First-principles data

* β-Si3N4(0001) slab terminated by 6.0 NH2 and 6.0 NH per square nanometer of surface, Cl atom (bonded to B; accepting an H bond from N; one of 3 alike) of intact adsorbed BCl3, 0.67 nm⁻² coverage: PBEsol ΔSCF on r2SCAN+rVV10 geometries (remark: not checked against measurements) Cl 2p3/2 XPS chemical shift referenced to the Cl atom bonded to B in the free BCl3 molecule -3.73 eV